Simulation summary

A neutral vacant Mn site in Nb₂CrMn in Fm3̄m (periodic cell with 32 atoms) was studied in DFT-r2SCAN, where its average DOS within approximately ±0.4 eV of the Fermi level equals 0.858 states/eV per atom.

Within DFT-HSE06, a (110) slab of molybdenum diarsenide (MoAs₂) in C2/m (12.1 Å thick film) is found to have an average DOS within approximately ±0.2 eV of the Fermi level of 0.370 states/eV per atom.

Within DFT-HSE06, a neutral vacant Al site (4-fold site) in La₂Zn₅Al₃ in P4̄m2 (40-atom cell, chemical potentials of the pure elements) (remark: doubtful: it includes the strain energy of another functional's geometry) is found to have an E_form of 1.44 eV.

Within DFT-r2SCAN, a (112̄0) slab of V₂GaC in R3m (5.8 Å thick film) is found to have an average DOS within approximately ±0.2 eV of the Fermi level of 0.520 states/eV per atom, a near-E_F spin polarization of 36.04 % and a largest single-site spin moment (m_max) of 1.147 μ_B.